lone Ni ad-atom on Ag(110) | r2SCAN+rVV10 (remark: this method missed its lab check on metal adatoms; the adatom is metastable, as it's lower once it enters or rearranges the surface) | E_ads (vs. isolated atom, negative = bound): -3.284 eV